First-principles data

Au(001) on Ti-ended TiB2(0001) (aluminium diboride structure) / r²SCAN+rVV10 / work of separation 4.32 J m⁻² / work of adhesion W_ad (at most 2γ_metal) 2.79 J m⁻² / contact angle θ 0 deg / interface distance d_int 2.12 Å
film of CuZn(110) on Mo₂N(001) / r²SCAN+rVV10 / work of separation 2.77 J m⁻² / work of adhesion W_ad (at most 2γ_metal) 2.77 J m⁻² / contact angle θ 44 deg / interface distance d_int 2.27 Å
GeAs₂ in bilayer form / r²SCAN+rVV10 / work of separation 0.325 J m⁻² / in-plane interlayer spring constant per unit area (k_∥) 20.5 GPa/nm / vertical distance between the layers' facing surface atoms 1.348 Å
ZrO₂(111) (Fm3̄m) covered by V₂O₅(001) (P2₁/m) / r²SCAN+rVV10 / work of separation 0.46 J m⁻² / shortest interfacial contact distance 2.34 Å / interface dipole 0.14 eV
film of Ir(111) on YVO₄(100) / r²SCAN+rVV10 (remark: this method failed a lab check: a work of adhesion's change between two substrates) / work of separation 0.93 J m⁻² / work of adhesion W_ad (at most 2γ_metal) 0.93 J m⁻² / contact angle θ 133 deg
ZrSe₃(101) (P2₁/m) covered by Fe₃Al₂Si₄(001) (Cmcm) / r²SCAN+rVV10 (remark: this method failed a lab check: work of separation) / work of separation 1.90 J m⁻²
P-6m2 WN(0001) on P21/c Ba2TiO4(10-1) / r²SCAN+rVV10 (remark: this method failed a lab check: work of separation) / work of separation 1.94 J m⁻²
MgO(100) (Fm3̄m) covered by BaBiO₃(111) (C2/m) / r²SCAN+rVV10 / work of separation 0.86 J m⁻² / shortest interfacial contact distance 1.99 Å / interface dipole 0.09 eV
film of Zr(0001) on Ta₂C(011̄1) / r²SCAN+rVV10 / work of separation 4.24 J m⁻² / work of adhesion W_ad (at most 2γ_metal) 3.90 J m⁻² / contact angle θ 0 deg / interface distance d_int 2.32 Å
Pcca BiGaO3(001) on Cmce BaSiN2(010) / r²SCAN+rVV10 / work of separation 0.48 J m⁻² / shortest interfacial contact distance 2.75 Å / interface dipole 2.17 eV
Sr₂ZnN₂(001) (I4/mmm) covered by ZnTe(100) (F4̄3m) / r²SCAN+rVV10 / work of separation 1.03 J m⁻² / shortest interfacial contact distance 1.90 Å / interface dipole 2.79 eV
GaP(110) (F4̄3m) covered by AlAs(110) (F4̄3m) / r²SCAN+rVV10 / work of separation 2.06 J m⁻² / shortest interfacial contact distance 2.36 Å / interface dipole -0.15 eV